Computed values

Task: estimate the HSE06 with spin-orbit coupling where it matters, averaged at 300 K, over all directions result for Al₂₃BiIn₈P₃₂ in P-42m (carriers: holes).
Answer: HSE06 mean hole effective mass mh* 1.32 m_e

Task: estimate the HSE06 with spin-orbit coupling where it matters, averaged at 300 K, over all directions result for Cd₄HgS₅ in R3m.
Answer: HSE06 mean hole effective mass mh* 1.05 m_e

Q: What does HSE06 with spin-orbit coupling where it matters, averaged at 300 K, over all directions give for GeIn₂S₄ in C2/m?
A: The HSE06 mean hole effective mass mh* is 0.43 m_e.

Q: What does HSE06 with spin-orbit coupling where it matters, averaged at 300 K, over all directions give for AgInSe₃Zn in Cm?
A: The HSE06 mean hole effective mass mh* is 0.61 m_e.

Q: What does HSE06 with spin-orbit coupling where it matters, averaged at 300 K, over all directions give for β-CSi?
A: The HSE06 mean hole effective mass mh* is 0.68 m_e.
Experimentally, CSi (F-43m) has a hole mass of 0.45 m_e (3C).

Task: estimate the HSE06 with spin-orbit coupling where it matters, averaged at 300 K, over all directions result for GaInO₅Zn₂ in P6₃/mmc (carriers: holes).
Answer: HSE06 mean hole effective mass mh* 3.92 m_e

Task: estimate the HSE06 with spin-orbit coupling where it matters, averaged at 300 K, over all directions result for Al₂GaSb₃ in Cc.
Answer: HSE06 mean hole effective mass mh* 0.35 m_e

Task: estimate the HSE06 with spin-orbit coupling where it matters, averaged at 300 K, over all directions result for Se₃TaTl in Pnma.
Answer: HSE06 mean hole effective mass mh* 1.32 m_e

Task: estimate the HSE06 with spin-orbit coupling where it matters, averaged at 300 K, over all directions result for Ca3Hg2Se5 in I-4m2.
Answer: HSE06 mean hole effective mass mh* 1.40 m_e

Q: What does HSE06 with spin-orbit coupling where it matters, averaged at 300 K, over all directions give for zinc blende InP?
A: The HSE06 mean hole effective mass mh* is 0.54 m_e.
As measured, it has a hole mass of 0.64 m_e (weighted average).

Task: estimate the HSE06 with spin-orbit coupling where it matters, averaged at 300 K, over all directions result for BeCd₃S₄ in Pmn2₁ (carriers: holes).
Answer: HSE06 mean hole effective mass mh* 0.91 m_e

Q: What does HSE06 with spin-orbit coupling where it matters, averaged at 300 K, over all directions give for Be₂CdSe₃ in Fdd2?
A: The HSE06 mean hole effective mass mh* is 0.63 m_e.